First-principles data

In3Al3NP5 in P3m1, substitutional Fe on the Al site (site 1 of 3), 1 in every 9 substituted
functional: PBEsol+SOC
remark: doubtful: the moment doesn't fit the electron count, so bands are partly filled on this k-mesh
total magnetization of the cell: 4.738 μ_B
max. atomic spin moment m_s: 3.287 μ_B
largest single-atom μ_orb (magnitude): 0.058 μ_B